DFT results

Q: What does r2SCAN+rVV10 give for one Sr atom on a substrate-free 1T-TiS2 single layer with an isolated S vacancy in the upper atomic plane of S (where it lands from below) (remark: the spin state depends on the k-mesh)?
A: The Hirshfeld magnetic moment of Sr is 0.00 Bohr magnetons and the total magnetic moment is 3.1 Bohr magnetons.